Computed values

charge-compensated Gd/Sc co-doped polar orthorhombic HfO₂ (Pca2_1) with Gd on 3.12% and Sc on 3.12% of cation sites and vacancies on 1.56% of O sites (cell relaxed to zero stress, single Hf₃₀GdScO₆₃ SQS, all units switched together through Pbcm, oxygen penetrating the cation planes) was studied in DFT (r2SCAN) (remark: the same calculation in r2SCAN+rVV10 missed its lab check; real films switch at far lower fields), where its forward intrinsic coercive field (maximum-slope estimate from the switching path) equals 18.9 MV/cm and its intrinsic coercive field from the maximum slope of the switching path, backward equals 19.0 MV/cm.

A Ga atom (neighbours O at 1.82, 1.87 and 1.90 Å; nearest metal Ga at 2.99 Å; 2.2 Å from the defect) with the most spin in its sphere at interstitial H (charge 0; as a hydroxyl; nearest metals Ga at 2.2 Å, Ga at 2.6 Å, Ga at 2.7 Å, Ga at 2.7 Å and Ga at 2.7 Å) in amorphous Ga₂O₃ was studied in HSE06 on r2SCAN geometries (remark: not checked against measurements; a learned potential made the glass; this method's Ga and In couplings were 30 to 70% too small in two measured radicals; the isotropic part lacks core polarization; this form is never the stable one in HSE06), where its ⁶⁹Ga isotropic hyperfine coupling constant equals 3325 MHz, its ⁶⁹Ga hyperfine tensor principal component with the smallest absolute value equals 3232 MHz, its ⁶⁹Ga HFC tensor principal value of intermediate magnitude equals 3234 MHz and its principal ⁶⁹Ga hyperfine coupling constant of largest magnitude equals 3508 MHz.

Within ωB97M-V//r2SCAN+rVV10, B2H6 adsorbed on 4H-SiC(0001), with one OH on each top Si atom (coverage 1.02 per nm², intact) (remark: not checked against measurements; an idealized termination) is found to have an E_slab+ads − E_slab − E_ads,free of -0.28 eV.

Within DFT (PBEsol), a single Rh adatom at an Co-substituted A-type step of Rh(111), with every second edge atom replaced by Co (remark: the added element's arrangement is assumed) is found to have a ΔE(terrace → step foot) of -1.231 eV.

The reaction Ru(EtCp)(NC4H4) → Ru(EtCp)* + NC4H4* (Ru(EtCp)(NC4H4) = (ethylcyclopentadienyl)(pyrrolyl)ruthenium) on bare (0001) face of ruthenium (1.01 nm² surface unit cell) was studied in RPBE//r2SCAN+rVV10 (remark: r2SCAN+rVV10 missed its lab check on barriers; a higher saddle may lie on the way; crowded by its periodic images; the adsorbed molecule has a nearly broken bond), where its activation barrier from the adsorbed state equals 0.59 eV.

gaseous W(CO)5 (name: pentacarbonyltungsten) was studied in ωB97M-V//ωB97X-D3(BJ), where its W 5d character of the orbital vacated on vertical ionization equals 65 %, its O 2p character of the orbital vacated on vertical ionization equals 21 %, its C 2p character of the orbital vacated on vertical ionization equals 12 % and its rms radius of the orbital vacated by ionization without geometry relaxation equals 1.9 Å.

an adsorbed Ta monomer at a type-B step (triangular microfacet) on Cu(111) was studied in transition-state theory on r2SCAN+rVV10 (remark: this method missed its lab check on barriers; the adatom is metastable, as it's lower once it enters or rearranges the surface; functionals disagree on its spin; the prefactor is assumed, and may be tenfold off; only a scale, as the barrier is under 3 kT), where its step-edge exchange rate per path for adatom descent at 25 °C equals 1.9e+11 s⁻¹, its step-edge exchange rate per path for adatom descent at 100 °C equals 2.9e+11 s⁻¹, its step-edge exchange rate per path for adatom descent at 250 °C equals 4.7e+11 s⁻¹ and its step-edge exchange rate per path for adatom descent at 400 °C equals 6.1e+11 s⁻¹.

Silicon diffusion by exchange with a vacancy in Mo (Im3̄m) (substitutional on the Mo site, paired with V_Mo) was studied in DFT (r2SCAN), where its Bader charge on Si in the most stable configuration equals -0.55 e, its m_Si, lowest-energy state equals 0.0 Bohr magnetons, its defect relaxation volume in the ground state equals -9.2 Å3 and its nearest silicon-molybdenum separation in the lowest-energy state equals 2.70 Å.

An O atom (neighbours Ga at 1.84 Å (which has 4 O), Ga at 1.90 Å (5 O), Ga at 1.98 Å (6 O)) in amorphous oxide of In and Ga in the atomic ratio 1:5 (non-defective cell, melt-quench realization 1) was studied in r2SCAN ΔSCF (remark: not checked against measurements; a learned potential made the glass), where its O 1s XPS binding energy shift vs. the mean over O atoms in the defect-free film equals -0.22 eV.

A complex of a boron-on-silicon substitution and a hydrogen interstitial defect (B_Si–Hᵢ) in β-Si₃N₄ (net magnetization 0 μB (q = 0), 1 μB (q = -1), metastable geometry for q = 0) was studied in DFT (r2SCAN) (remark: a lower electronic state was found; one charge is never the lowest (negative U); one vibration describes it poorly; from an extrapolated curve; such values missed their lab check), where its electron–phonon coupling strength (Huang–Rhys factor) in charge state -1, from the geometry of charge state 0 equals 35.

Within DFT (r2SCAN), the Ir(111)/MoSi₂(110) heterointerface (fcc Ir, C11b MoSi₂) (layers bottom-up, 3:1 surface cells, max. strain 2.2%, close-packed directions parallel) (remark: this method missed its lab check; an idealized interface) is found to have an adhesion work of MoSi₂ atop Ir of 4.61 J/m^2.

The initial uptake of (1-ethyl-1,4-cyclohexadiene)(ethylbenzene)ruthenium after the inhibitor pyridine (100 Pa; a layer with a one-molecule gap in each cell wherever it stays) on bare TiN(100) versus amorphous Si3N4 with 4.3 NH2 and 4.3 NH per nm² (precursor at 10 Pa) was studied in transition-state theory on optB88-vdW//r2SCAN+rVV10 (no better than guessing on published processes) (remark: r2SCAN+rVV10 missed its lab check on sticking probabilities; first steps on ideal surfaces, not a film's selectivity; one patch of a glass that a learned potential made; the limits are for a further step that takes 1 s or no time; the slab has a lower form; this approach missed its lab check on selectivity; uptake on Si3N4 is rough; uptake on TiN(100) may be too low), where its lower-bound estimate of the decadic logarithm of the uptake-rate ratio of TiN(100) to Si₃N₄ at 150 °C equals -36.7, its lower-bound estimate of the decadic logarithm of the uptake-rate ratio of TiN(100) to Si₃N₄ at 250 °C equals -29.4, its lower-bound estimate of the decadic logarithm of the uptake-rate ratio of TiN(100) to Si₃N₄ at 350 °C equals -24.5, its upper end of the estimated range of log10 of the TiN(100)-to-Si₃N₄ uptake rate ratio at 150 °C equals -30.1, its upper end of the estimated range of log10 of the TiN(100)-to-Si₃N₄ uptake rate ratio at 250 °C equals -25.6 and its upper end of the estimated range of log10 of the TiN(100)-to-Si₃N₄ uptake rate ratio at 350 °C equals -22.4.

C on O's site next to Ga on Si's site in alpha-quartz SiO2 (P3221) (charge 0, spin 1/2, about C1 symmetry, nucleus: Si with 4 O at 1.61 to 1.64 Å, 2.91 Å from the atom with the most spin) was studied in DD-PBE0 on HSE06 geometries (remark: the isotropic part lacks core polarization), where its A_iso(²⁹Si) equals -13.7 MHz and its anisotropic ²⁹Si hyperfine constant b (A∥ = a + 2b) equals -2.20 MHz.

Within r2SCAN+rVV10, orthorhombic (oIII, Pca2_1) ZrO₂ with 6.25% of its oxygen sites left vacant without charge compensation (no applied stress, Zr₃₂O₆₀ model cell, single-domain crystal, axis convention: 1 the longest axis, 3 parallel to P on the fluorite-referenced branch) (remark: not checked against measurements) is found to have a d33 of -7.4 pm/V, a d31 of -0.5 pm/V, a d32 of -2.5 pm/V, a d15 of -2.2 pm/V, a d24 of 7.8 pm/V and a d33,f piezo coefficient of a clamped thin film (c-axis direction) of -8.55 pm/V.

the reaction RuCl₄* + AlH₃* → AlH₃Cl* + RuCl₃* on the Al-terminated RuAl(100) surface was studied in harmonic transition-state theory on optB88-vdW//rev-vdW-DF2 (remark: the same calculation in rev-vdW-DF2 missed its lab check on barriers; a bond is so stretched that an adsorbate may be little more than its pieces), where its log10 of the site-normalized backward rate constant in s⁻¹ at unit coverages, 300 °C equals 1.7.

the aqueous cleavage of the Si-O bond of SiF3-OSiH3 (a cluster model of SiO2) by H2PO4⁻ (3 further explicit waters, etchant at 1 mol/L, associative path) was studied in LC-ωPBE-D3(BJ)/SMD//B3LYP-D4 (remark: this method missed its lab check), where its free energy of the adduct INT4 relative to the isolated reactants at 25 °C equals -7.7 kJ/mol, its Gibbs free energy of the fifth transition state (Si–O bond cleavage) relative to the separated reactants at 25 °C equals 8.4 kJ/mol and its Gibbs free energy of the product complex relative to the separated reactants at 25 °C equals -5.8 kJ/mol.

Within PBEsol ΔSCF on r2SCAN+rVV10 geometries, a C atom (bonded to 3 C and Ir) of intact adsorbed (1,3-cyclohexadiene)(methylcyclopentadienyl)iridium on Ir(111) slab with a p(2×2) array of O adatoms in threefold fcc positions (¼ monolayer) (areal coverage of 0.98 per square nanometer) (remark: not checked against measurements) is found to have a core-level C 1s binding-energy shift (relative to C bonded to 3 C and Ir in gaseous Ir(MeCp)(chd), after adding the adsorbate-free surface's work function) of 0.60 eV.

The etch step HCl(g) → Cl (on 2 Hf) + H (on 1 O) (HCl splitting its H-Cl bond, starting over Hf and O) on clean m-HfO₂(001) (surface unit cell of 1.06 nm²) was studied in rev-vdW-DF2//r2SCAN+rVV10 (remark: not checked against measurements; other bonds change too; the surface is metastable, as it has a lower form), where its ΔE of the same dissociation (separated reactants → most stable product found, not necessarily bonded as written) equals -2.66 eV.

an isolated pair of neutral H and S atoms (lowest electronic state found, relative to the separate atoms) was studied in scalar-relativistic PBE0 (remark: not checked against measurements), where its V(r = 0.05 Å) equals 3331.5 eV, its V(r = 0.07 Å) equals 2141.2 eV, its V(r = 0.1 Å) equals 1286.6 eV, its V(r = 0.125 Å) equals 908.9 eV, its V(r = 0.15 Å) equals 672.0 eV and its V(r = 0.2 Å) equals 405.4 eV.

a Si dangling bond (backed by three N) near the interface of Si3N4 on the polar faces of Al0.25Ga0.75N (5.1 Å into the amorphous Si3N4 from interface 2, the N face, (000-1), of Al0.25Ga0.75N against Si3N4, total charge +1, reaction: Si-H + H on an anion → bare Si + H2) was studied in r2SCAN + harmonic transition-state theory (remark: one path at one site in one model; the H2 is bound to the site; the reactants have a lower arrangement; only H's modes are counted; no tunnelling; not checked against measurements), where its hydrogen/deuterium rate ratio of the forward reaction at 125 °C equals 3.9 and its hydrogen/deuterium rate ratio of the forward reaction at 400 °C equals 2.4.

Within LAK on r2SCAN geometries, an O atom (bonded to 1 In and 2 Ga; 3.11 Å from the defect) at an O vacancy (charge 0; the missing O was bonded to 2 In, 1 Ga and 1 Zn; nearest metals Ga at 1.5 Å, Zn at 2.2 Å, In at 2.3 Å, In at 2.8 Å and Ga at 3.3 Å) in InGaZnO₄ quenched into the amorphous state at 270 K ps⁻¹ (remark: such values missed their lab check; a learned potential made the glass) is found to have a ¹⁷O QCC (C_Q) of 4.33 MHz.

Within HSE06 on r2SCAN geometries, an O atom (bonded to 2 In and 2 Ga at 1.88 to 2.40 Å) in amorphous In-Ga-Zn oxide (In:Ga:Zn = 2:2:1) (defect-free, quenched sample 4) (remark: such values missed their lab check; a learned potential made the glass; the sign means little, as η is near 1) is found to have a ¹⁷O QCC (C_Q) of 1.44 MHz.

Within r2SCAN+rVV10//rev-vdW-DF2, TiI₃ on the Al-terminated (110) surface of Al₃Ti (remark: the same calculation in rev-vdW-DF2 missed its lab check) is found to have a chemisorption or physisorption energy (negative if bound) of -3.02 eV and a formation energy E_f with respect to solid titanium and gaseous HI and H₂ of -5.84 eV.

Within ωB97X-D3(BJ), gaseous Rh(iPr-amd)(CO)⁻ (doublet, anion of: carbonyl(N,N'-diisopropylacetamidinato)rhodium) is found to have a zero-point vibrational energy of 6.843 eV.